Simulation summary

We ran PBEsol (partly with r²SCAN force constants) + T-matrix and Boltzmann transport on Cᵢ in zinc-blende boron phosphide (neutral, 1e20 defects/cm³, 300 K, relaxation-time approximation) (remark: the same calculation in r2SCAN missed its lab check; from a small supercell, whose images affect the defect strongly; the force constants are rough) and found that its upper cutoff frequency for 50% of the cumulative phonon thermal conductivity is 6.5 THz and its phonon mean free path at 50% cumulative thermal conductivity is 67 nm.

When Ta_Ga in gallium antimonide (neutral, 2 unpaired electrons, 1e20 defects/cm³, 300 K, relaxation-time approximation) is calculated with r²SCAN + T-matrix and Boltzmann transport (remark: this method missed its lab check; leaves out scattering by the defect's spin or reorientation), the upper cutoff frequency for 50% of the cumulative phonon thermal conductivity is 1.1 THz and the phonon mean free path at 50% cumulative thermal conductivity is 290 nm.

When Feᵢ in monoclinic zirconia (P2₁/c) (charge +3, 3 unpaired electrons, no free-carrier scattering, 1e20 defects/cm³, 300 K, relaxation-time approximation) is calculated with HSE06 (partly with r²SCAN force constants) + T-matrix and Boltzmann transport (remark: the same calculation in r2SCAN missed its lab check on dopants that give free carriers; the defect's scattering is probably a little low; leaves out scattering by the defect's spin or reorientation; the host's anharmonic force constants fit less well than usual), the upper cutoff frequency for 50% of the cumulative phonon thermal conductivity is 2.7 THz and the phonon mean free path at 50% cumulative thermal conductivity is 25 nm.

When vanadium substituting for silicon in beta-silicon nitride (charge +1, no free-carrier scattering, 1e20 defects/cm³, 300 K, relaxation-time approximation) is calculated with HSE06 (partly with r²SCAN force constants) + T-matrix and Boltzmann transport (remark: the same calculation in r2SCAN missed its lab check on dopants that give free carriers; the defect's scattering is probably a little low; this method makes the pure crystal's conductivity far too high), the upper cutoff frequency for 50% of the cumulative phonon thermal conductivity is 3.8 THz and the phonon mean free path at 50% cumulative thermal conductivity is 350 nm.

When K_C in 4H-silicon carbide (4H polytype, hexagonal (h) C site, charge +1, 2 unpaired electrons, no free-carrier scattering, 1e20 defects/cm³, 300 K, relaxation-time approximation) is calculated with r²SCAN + T-matrix and Boltzmann transport (remark: this method missed its lab check on dopants that give free carriers; the defect's scattering is probably a little low; leaves out scattering by the defect's spin or reorientation), the upper cutoff frequency for 50% of the cumulative phonon thermal conductivity is 2.5 THz and the phonon mean free path at 50% cumulative thermal conductivity is 1700 nm.

When Ce_Al in aluminum nitride (neutral, 1 unpaired electron, 1e20 defects/cm³, 300 K, relaxation-time approximation) is calculated with PBEsol (partly with r²SCAN force constants) + T-matrix and Boltzmann transport (remark: the same calculation in r2SCAN missed its lab check; leaves out scattering by the defect's spin or reorientation; sensitive to a small gap between the defect's levels), the upper cutoff frequency for 50% of the cumulative phonon thermal conductivity is 6.6 THz and the phonon mean free path at 50% cumulative thermal conductivity is 46 nm.

We ran PBEsol (partly with r²SCAN force constants) + T-matrix and Boltzmann transport on Alᵢ in indium arsenide (charge +3, no free-carrier scattering, 1e20 defects/cm³, 300 K, relaxation-time approximation) (remark: the same calculation in r2SCAN missed its lab check on dopants that give free carriers; the defect's scattering is probably a little low; the host's gap nearly or wholly closes in this functional) and found that its upper cutoff frequency for 50% of the cumulative phonon thermal conductivity is 0.77 THz and its phonon mean free path at 50% cumulative thermal conductivity is 480 nm.

We ran HSE06 (partly with r²SCAN force constants) + T-matrix and Boltzmann transport on Te on Ge's site in diamond-cubic Ge (Fd-3m) (charge +1, 1 unpaired electron, no free-carrier scattering, 1e20 defects/cm³, 300 K, relaxation-time approximation) (remark: the same calculation in r2SCAN missed its lab check on dopants that give free carriers; leaves out scattering by the defect's spin or reorientation; from a small supercell, whose images affect the defect strongly) and found that its upper cutoff frequency for 50% of the cumulative phonon thermal conductivity is 0.98 THz and its phonon mean free path at 50% cumulative thermal conductivity is 990 nm.

When Niᵢ in corundum (alumina) (neutral, 1e20 defects/cm³, 300 K, relaxation-time approximation) is calculated with HSE06 (partly with r²SCAN force constants) + T-matrix and Boltzmann transport (remark: the same calculation in r2SCAN missed its lab check), the upper cutoff frequency for 50% of the cumulative phonon thermal conductivity is 5.2 THz and the phonon mean free path at 50% cumulative thermal conductivity is 28 nm.

We ran HSE06 (partly with r²SCAN force constants) + T-matrix and Boltzmann transport on Mo_In in indium nitride (charge +3, no free-carrier scattering, 1e20 defects/cm³, 300 K, relaxation-time approximation) (remark: the same calculation in r2SCAN missed its lab check on dopants that give free carriers; the defect's scattering is probably a little low; the change in the bonds probably reaches beyond the atoms calculated; from a small supercell, whose images affect the defect strongly) and found that its upper cutoff frequency for 50% of the cumulative phonon thermal conductivity is 1.4 THz and its phonon mean free path at 50% cumulative thermal conductivity is 560 nm.

We ran r²SCAN + T-matrix and Boltzmann transport on Ir_Ga in β-gallium oxide (C2/m) (octahedral Ga site, neutral, 1e20 defects/cm³, 300 K, relaxation-time approximation) (remark: this method missed its lab check) and found that its upper cutoff frequency for 50% of the cumulative phonon thermal conductivity is 2.2 THz and its phonon mean free path at 50% cumulative thermal conductivity is 76 nm.

We ran r²SCAN + T-matrix and Boltzmann transport on Fe_In in cubic indium oxide (S6-symmetric In site, charge +1, 4 unpaired electrons, no free-carrier scattering, 1e20 defects/cm³, 300 K, relaxation-time approximation) (remark: this method missed its lab check on dopants that give free carriers; the defect's scattering is probably a little low; leaves out scattering by the defect's spin or reorientation; the change in the bonds probably reaches beyond the atoms calculated) and found that its upper cutoff frequency for 50% of the cumulative phonon thermal conductivity is 1.4 THz and its phonon mean free path at 50% cumulative thermal conductivity is 130 nm.

When Niᵢ in zinc oxide (charge +2, 2 unpaired electrons, no free-carrier scattering, 1e20 defects/cm³, 300 K, relaxation-time approximation) is calculated with HSE06 (partly with r²SCAN force constants) + T-matrix and Boltzmann transport (remark: the same calculation in r2SCAN missed its lab check on dopants that give free carriers; the defect's scattering is probably a little low; leaves out scattering by the defect's spin or reorientation), the upper cutoff frequency for 50% of the cumulative phonon thermal conductivity is 1.6 THz and the phonon mean free path at 50% cumulative thermal conductivity is 220 nm.

We ran HSE06 (partly with r²SCAN force constants) + T-matrix and Boltzmann transport on Alᵢ in indium gallium zinc oxide (R3m) (ordered model, charge +3, no free-carrier scattering, 1e20 defects/cm³, 300 K, relaxation-time approximation) (remark: the same calculation in r2SCAN missed its lab check on dopants that give free carriers; the defect's scattering is probably a little low; the real, disordered material conducts heat much less well) and found that its upper cutoff frequency for 50% of the cumulative phonon thermal conductivity is 1.2 THz and its phonon mean free path at 50% cumulative thermal conductivity is 290 nm.

When P_Zn in zinc telluride (charge +1, no free-carrier scattering, 1e20 defects/cm³, 300 K, relaxation-time approximation) is calculated with HSE06 (partly with r²SCAN force constants) + T-matrix and Boltzmann transport (remark: the same calculation in r2SCAN missed its lab check on dopants that give free carriers; the defect's scattering is probably a little low; from a small supercell, whose images affect the defect strongly), the upper cutoff frequency for 50% of the cumulative phonon thermal conductivity is 1.6 THz and the phonon mean free path at 50% cumulative thermal conductivity is 52 nm.

We ran HSE06 (partly with r²SCAN force constants) + T-matrix and Boltzmann transport on Cuᵢ in rutile tin dioxide (P4₂/mnm) (charge +2, 1 unpaired electron, no free-carrier scattering, 1e20 defects/cm³, 300 K, relaxation-time approximation) (remark: the same calculation in r2SCAN missed its lab check on dopants that give free carriers; the defect's scattering is probably a little low; leaves out scattering by the defect's spin or reorientation) and found that its upper cutoff frequency for 50% of the cumulative phonon thermal conductivity is 2.5 THz and its phonon mean free path at 50% cumulative thermal conductivity is 75 nm.

We ran HSE06 (partly with r²SCAN force constants) + T-matrix and Boltzmann transport on Auᵢ in gallium arsenide (charge +1, no free-carrier scattering, 1e20 defects/cm³, 300 K, relaxation-time approximation) (remark: the same calculation in r2SCAN missed its lab check on dopants that give free carriers; the defect's scattering is probably a little low; rough, as an atom is too loosely held to be harmonic) and found that its upper cutoff frequency for 50% of the cumulative phonon thermal conductivity is 2.0 THz and its phonon mean free path at 50% cumulative thermal conductivity is 59 nm.

When Mn_Ga in gallium nitride (charge +2, 2 unpaired electrons, no free-carrier scattering, 1e20 defects/cm³, 300 K, relaxation-time approximation) is calculated with PBEsol (partly with r²SCAN force constants) + T-matrix and Boltzmann transport (remark: the same calculation in r2SCAN missed its lab check on dopants that give free carriers; the defect's scattering is probably a little low; leaves out scattering by the defect's spin or reorientation; the change in the bonds probably reaches beyond the atoms calculated; from a small supercell, whose images affect the defect strongly), the upper cutoff frequency for 50% of the cumulative phonon thermal conductivity is 2.2 THz and the phonon mean free path at 50% cumulative thermal conductivity is 830 nm.